Calculated properties

When CrW2 [C2/m] (constrained to the VW2 lattice) is calculated with vdW-DF3-opt1, the density of states within about 0.2 eV of the Fermi level is 0.606 states/eV per atom. When LaAgPdAu [Pmmm] (constrained to the LaRhPdAu lattice) is calculated with LDA, the density of states within about 0.2 eV of the Fermi level is 0.719 states/eV per atom and the mean Fermi velocity is 3.956 10⁵ m/s. We ran SCAN on VRhSb [F-43m] and found that its density of states within about 0.2 eV of the Fermi level is 0.636 states/eV per atom, its mean Fermi velocity is 2.216 10⁵ m/s, its spin polarisation near the Fermi level is 99.94 % and its largest spin moment on one atom is 1.172 μB. When Ru2NiAl3 [P-3m1] (under biaxial strain of +3% in the (0001) plane) is calculated with vdW-DF3-opt2, the density of states within about 0.2 eV of the Fermi level is 0.249 states/eV per atom, the energy relative to the unstrained cell is 27.63 meV/atom and the mean in-plane stress, positive in tension is 10.94 GPa. When NbW3 [P4/mmm] is calculated with r2SCAN+rVV10, the density of states within about 0.2 eV of the Fermi level is 0.348 states/eV per atom and the mean Fermi velocity is 8.254 10⁵ m/s. We ran r2SCAN+rVV10 on V6Mo [R-3] and found that its density of states within about 0.2 eV of the Fermi level is 1.365 states/eV per atom. We ran LDA on NiCuGa2 [I-4m2] and found that its density of states within about 0.2 eV of the Fermi level is 0.342 states/eV per atom and its mean Fermi velocity is 6.800 10⁵ m/s. When BaSrZnGe [Amm2] (constrained to the BaSrSnGe lattice) is calculated with HSE06, the density of states within about 0.2 eV of the Fermi level is 0.559 states/eV per atom and the mean Fermi velocity is 2.485 10⁵ m/s. We ran r2SCAN on Y5Co4Cu [P4/mmm] (constrained to the Sc5Co4Cu lattice) (remark: doubtful) and found that its density of states within about 0.2 eV of the Fermi level is 0.518 states/eV per atom. We ran v2-sregTM on hcp Ag [P63/mmc] (+1% biaxial strain in the (11-20) plane) and found that its density of states within about 0.2 eV of the Fermi level is 0.284 states/eV per atom and its mean Fermi velocity is 13.45 10⁵ m/s. We ran PBEsol+SOC on CuIn2 [I4/mcm] (constrained to the AuIn2 lattice) and found that its density of states within about 0.2 eV of the Fermi level is 0.407 states/eV per atom. We ran HSE06 on ScZrN [P-6m2] and found that its density of states within about 0.2 eV of the Fermi level is 0.219 states/eV per atom. When RuP [Cmcm] is calculated with r2SCAN, the density of states within about 0.2 eV of the Fermi level is 0.480 states/eV per atom, the mean Fermi velocity is 5.683 10⁵ m/s, the Drude plasma energy (mean over directions) is 5.589 eV and the resistivity times mean free path, ρλ (mean over directions) is 10.32 10⁻¹⁶ Ω m². When Ti2TaNb3 [P3m1] (on the lattice of Ti2TaW3) is calculated with r2SCAN, the density of states within about 0.2 eV of the Fermi level is 1.235 states/eV per atom, the Drude plasma energy (mean over directions) is 5.276 eV, the Drude plasma energy (in the basal plane) is 4.681 eV, the Drude plasma energy (along c) is 6.299 eV, the resistivity times mean free path, ρλ (mean over directions) is 7.206 10⁻¹⁶ Ω m² and the resistivity times mean free path, ρλ (in the basal plane) is 8.651 10⁻¹⁶ Ω m². We ran rSCAN on NbSi [Cmcm] (constrained to the ZrSi lattice) and found that its density of states within about 0.2 eV of the Fermi level is 0.605 states/eV per atom and its mean Fermi velocity is 4.747 10⁵ m/s. We ran PBEsol on NbNi2Cu [P4/mmm] and found that its density of states within about 0.2 eV of the Fermi level is 1.059 states/eV per atom and its mean Fermi velocity is 2.684 10⁵ m/s. When MoCuZn [P4mm] (constrained to the MoIrZn lattice) is calculated with PBEsol, the density of states within about 0.2 eV of the Fermi level is 0.460 states/eV per atom, the Drude plasma energy (mean over directions) is 5.260 eV, the Drude plasma energy (in the basal plane) is 5.740 eV, the Drude plasma energy (along c) is 4.136 eV, the resistivity times mean free path, ρλ (mean over directions) is 11.07 10⁻¹⁶ Ω m² and the resistivity times mean free path, ρλ (in the basal plane) is 9.740 10⁻¹⁶ Ω m². When MgCu2Sn [Fm-3m] is calculated with r2SCAN, the density of states within about 0.2 eV of the Fermi level is 0.243 states/eV per atom and the mean Fermi velocity is 8.962 10⁵ m/s. We ran LDA on Zr2TaN3 [Immm] (constrained to the Zr2VN3 lattice) and found that its density of states within about 0.2 eV of the Fermi level is 0.346 states/eV per atom. We ran HSE06 on Sc4MoAl3 [I4/mmm] and found that its density of states within about 0.2 eV of the Fermi level is 0.305 states/eV per atom. We ran AM05 on B19 MoRh (+2.4% uniaxial strain parallel to [010]) and found that its density of states within about 0.2 eV of the Fermi level is 0.781 states/eV per atom, its mean Fermi velocity is 5.005 10⁵ m/s and its uniaxial stress, positive in tension is 10.49 GPa. We ran r2SCAN on Ga2SbTe4 [I4/m] and found that its density of states within about 0.2 eV of the Fermi level is 0.719 states/eV per atom. We ran PBEsol on V2Tl [I4/mmm] and found that its density of states within about 0.2 eV of the Fermi level is 0.688 states/eV per atom, its mean Fermi velocity is 3.547 10⁵ m/s, its shear modulus (Hill average) is 85.47 GPa, its Young's modulus (Hill average) is 214.3 GPa, its elastic constant C11 is 247.9 GPa and its elastic constant C12 is 114.7 GPa. We ran N12 on AgCu2Bi [Pmmn] (remark: doubtful: it relaxed to a cell whose proportions differ from the given one's by over 8%) and found that its density of states within about 0.2 eV of the Fermi level is 0.337 states/eV per atom.